Simulation summary

compound  system  theory  remark  one-third of the trace of the ¹⁷O hyperfine tensor [MHz]  smallest-magnitude ¹⁷O A-tensor principal component [MHz]  intermediate-magnitude ¹⁷O A-tensor principal component [MHz]  ¹⁷O hyperfine principal value (largest in magnitude) [MHz]
InGaZnO4 in a low-density amorphous state at 4.75 g/cm³  O atom (neighbours Zn at 1.89 Å (which has 3 O), Zn at 1.96 Å (4 O), In at 2.08 Å (3 O); 4.04 Å from the defect) at an O vacancy (charge +1; the missing O was bonded to 2 In and 1 Zn; nearest metals In at 2.1 Å, Zn at 2.5 Å, In at 2.5 Å, Ga at 3.1 Å and Ga at 3.6 Å)  LAK on r2SCAN geometries  not checked against measurements; a learned potential made the glass; this form is never the stable one in HSE06  -56.3  -45.2  -45.6  -78.2